Within r2SCAN ΔSCF on r2SCAN+rVV10 geometries, an S atom (in SH; bonded to H, and to 3 W of the surface) of the adsorbed product of the step H2S → SH* + H* (H2S dissociates at a bond to H) on W(110)-(2×1)-O (θ = 1/2, 3-fold hollow sites) (surface concentration Γ = 0.88 nm⁻²) (remark: not checked against measurements; the product may have lower forms) is found to have a core-level S 2p3/2 binding-energy shift (relative to S bonded to 2 H in gaseous H2S, after adding the adsorbate-free surface's work function) of -2.78 eV, an initial-state part of the S 2p3/2 shift (relative to S bonded to 2 H in gaseous H2S, after adding the adsorbate-free surface's work function) of 1.20 eV and a final-state (screening) part of the S 2p3/2 shift (relative to S bonded to 2 H in gaseous H2S, after adding the adsorbate-free surface's work function) of -3.98 eV. An S atom (in F4S, which has no bond to the surface; bonded to 4 F) of reacted SF6 (split into F4S (with no bond to the surface) and 2 × F (on Si)) on F-terminated Si(100)-(2×1) (one F per dimer atom) (surface concentration Γ = 0.85 nm⁻²) was studied in r2SCAN ΔSCF on r2SCAN+rVV10 geometries (remark: not checked against measurements; other products may be lower; less sure, as electrons probably drifted into a level that the hole pulls down; a charge-transfer final state, so the main line may lie higher), where its core-level S 2p3/2 binding-energy shift (relative to S bonded to 6 F in gaseous SF6) equals -4.58 eV and its final-state (screening) part of the S 2p3/2 shift (relative to S bonded to 6 F in gaseous SF6) equals -2.20 eV. Within PBEsol ΔSCF on r2SCAN+rVV10 geometries, an S atom (in F3S, which has no bond to the surface; bonded to 3 F) of reacted SF6 (split into F3S (with no bond to the surface) and 3 × F (on Al)) on bare Al(111) surface (surface concentration Γ = 0.91 nm⁻²) (remark: not checked against measurements; other products may be lower; a charge-transfer final state, so the main line may lie higher) is found to have a core-level S 2p3/2 binding-energy shift (relative to S bonded to 6 F in gaseous SF6, after adding the adsorbate-free surface's work function) of -9.05 eV. An S atom (bonded to C, and to Si and Ti of the surface) of intact adsorbed COS on bare, unpassivated (001) surface of the C54 polymorph of TiSi2 (surface concentration Γ = 0.64 nm⁻²) was studied in PBEsol ΔSCF on r2SCAN+rVV10 geometries (remark: not checked against measurements; the thin slab distorts; the surface is metastable, as it has a lower form; partly dissociated, with a bond stretched by over 18%), where its core-level S 2p3/2 binding-energy shift (relative to S bonded to C in gaseous COS, after adding the adsorbate-free surface's work function) equals -4.53 eV. An S atom (bonded to H and C, and to Hf of the surface; donating an H bond to O) of intact adsorbed MeSH on HfO2(-111) (monoclinic, clean surface) (surface concentration Γ = 0.76 nm⁻²) was studied in PBEsol ΔSCF on r2SCAN+rVV10 geometries (remark: not checked against measurements; at best metastable, as a reacted form is lower), where its core-level S 2p3/2 binding-energy shift (relative to S bonded to H and C in gaseous MeSH) equals -0.85 eV.